1. BaInAsO (Pmc21): r2SCAN+rVV10 electron DOS effective mass 0.31 m_0, effective conduction band density of states (300 K) 4.2e+18 cm^-3, energy of the next conduction band above the lowest one 1.28 eV, hole mass 0.57 m_0, valence-band density-of-states effective mass 1.1 m_0, valence-band effective DOS at 300 K 2.8e+19 cm^-3
2. Tb4RhCd (F-43m, #216): r²SCAN ΔEf -0.54 eV atom⁻¹